Computed values

PBEsol gives TiO2 [P6222] a theoretical direct gap E$_g$,dir of 3.471 eV. When TiO2 (anatase, I41/amd) is measured, the smallest direct gap is 3.5 eV. PBEsol gives P substituting for O (4-fold site) in SrNbO3 [C2/m] (1 in 18) a density of electronic states g(E) within roughly 0.4 eV on either side of the Fermi level of 0.235 states/eV per atom. HSE06@PBE gives monoclinic Hf$_4$Se$_3$S$_5$ [Cm] a theoretical direct gap E$_g$,dir of 1.590 eV. PBEsol predicts that the point defect V$_{\mathrm{W}}$[0] in orthorhombic WMoSi$_4$ [Cmmm] (36-atom simulation cell, with respect to the elemental phases) has an energy of formation of 3.46 eV.